Compound	Case	Theory	Remark	Result
t-HfO<sub>2</sub> (112) slab in vacuum (P42/nmc, 8 cation layers)	orientation given for a 3.6 × 3.6 × 5.2 Å bulk cell, top and bottom each with 3 × (O exchanged for 2 F) per 36 Å²	LDA on r2SCAN+rVV10 geometries	not checked against measurements; it may have no barrier to the lower form; only metastable	surface energy per unit area (mean of both faces, relative to the crystal and free HF and H2O at 0 K) -1.04 J m-2; excess energy over the bulk monoclinic (P21/c) polymorph and free HF and H<sub>2</sub>O molecules at 0 K -180.2 meV per cation; size of the vacuum-level shift from one face to the other 0.04 eV
unsupported 6-cation-layer Hf<sub>0.5</sub>Zr<sub>0.5</sub>O<sub>2</sub> (100) slab cleaved from the antipolar Pbca phase	Miller indices referred to a 10.0 × 5.2 × 5.1 Å cell, alternating Hf and Zr planes, under +1.5% biaxial strain, clean surfaces	LDA on r2SCAN+rVV10 geometries	not checked against measurements; it may have no barrier to the lower form; only metastable	surface energy per unit area (mean of both faces, relative to the equally strained crystal) 1.95 J m-2; E − E<sub>bulk</sub>(monoclinic P21/c, unstrained) 621.1 meV per cation; size of the vacuum-level shift from one face to the other 0.00 eV
free-standing (010) slab of monoclinic (P21/c) ZrO<sub>2</sub> with 6 cation layers	both surfaces substituted, each with 1 × (3 O → 2 N) per 27 Å²	HSE06 on r2SCAN+rVV10 geometries	not checked against measurements	surface energy per unit area (mean of both faces, relative to the crystal and free NH3 and H2O at 0 K) 4.55 J m-2; excess energy over the bulk monoclinic (P21/c) polymorph and free NH<sub>3</sub> and H<sub>2</sub>O molecules at 0 K 1268.2 meV per cation; substitution energy relative to the bare film per 3 O replaced with 2 N, with NH<sub>3</sub> as reactant and H<sub>2</sub>O as product (negative if favourable) 5.441 eV; ΔIP vs. bare film (bulk VBM reference, mean of both surfaces) -2.13 eV
(-201) slab in vacuum with 6 cation layers cleaved from bulk θ-Al<sub>2</sub>O<sub>3</sub> (space group C2/m)	11.8 × 2.9 × 5.6 Å cell setting, 2×1 lateral supercell, uptake of 2 HF per 41 Å² of each surface	one-shot HSE06 on r2SCAN+rVV10 orbitals and geometries	not checked against measurements	surface energy per unit area (mean of both faces, relative to the crystal and free HF at 0 K) -0.41 J m-2; E − E(bulk R-3c corundum + free HF) at 0 K -43.3 meV per cation; polymorph energy difference, parent bulk minus α (corundum, R-3c) 45.1 meV per cation; integral adsorption energy per HF, starting from the uncovered film (negative for exothermic uptake) -2.143 eV